DFT results

Compound  Symmetry  Functional  Result
rynersonite (CaTa₂O₆)  -  r2SCAN  magnetization M 0.00 μB/atom
LiMg₂B₄  R3̄m  rev-vdW-DF2  volume 10.9 Å³ per atom